r²SCAN+rVV10 run on H1 In12 Rh4 (space group No. 65), no spin finished: E_f = -0.3 eV/atom
DFT (r2SCAN) run on Al34 H6 N36 (space group No. 8) finished: E_f = -1.5 eV/atom
r²SCAN, against HSE06's band edges run on O12 Sc6 W1 (space group No. 148), Mg on the Sc site (MgSc) finished: donor ionization energy = 3.69 eV, deepest defect transition level, from the nearer of the VBM and CBM = 0.97 eV, acceptor level above the VBM = 0.97 eV
DFT (PBEsol) run on Cs1 Ge2 Ni3 Si2 (space group No. 166) finished: volume = 19 A^3/atom
DFT (r2SCAN) run on Al2 Cd1 P4 Si1 (space group No. 7) finished: bulk modulus B = 86 GPa
DFT (r2SCAN) run on Al10 F2 Mg1 Na2 O16 (space group No. 156) finished: energy relative to the most stable decomposition products = 31 meV atom⁻¹
DFT (r2SCAN) run on ordered In0.75Al0.25As(102) (space group No. 121) finished: valence band maximum below the vacuum level = 5.2 eV
hybrid DFT (HSE06) run on Al1 S1 Si1 (space group No. 166), neutral S monovacancy (VS), S-rich finished: defect formation enthalpy ΔHf = 4.3 eV